Simulation summary

PBEsol on r²SCAN geometries gives germanium in place of an molybdenum atom in amorphous MoN (averaged over sites) (remark: not checked against measurements; a learned potential made the glass; sites were chosen for an easy hop of the host's atom) a defect-pair binding energy with a neighbouring V_Mo (positive: attractive, negative: repulsive) of 0.45 eV.